Computed values

underdense amorphous InGaZnO₄ of density 5.24 g/cm³, Ga atom (neighbours O at 1.94, 1.95, 2.00 and 2.00 Å; H at 1.69 Å; nearest metal Zn at 2.91 Å; 1.69 Å from the defect) at an O vacancy holding two H (charge +2; as one H on metal and a hydroxyl; the missing O was bonded to 2 Ga and 1 Zn; nearest metals Ga at 1.9 Å, Ga at 1.9 Å, Zn at 2.6 Å, In at 3.6 Å and Ga at 3.8 Å); HSE06 ΔSCF on r2SCAN geometries (remark: not checked against measurements; a learned potential made the glass; without the cell's charged background, about 0.2 eV higher per unit of positive charge); E_B(Ga 2p) − ⟨E_B(Ga 2p, defect-free film)⟩ 0.42 eV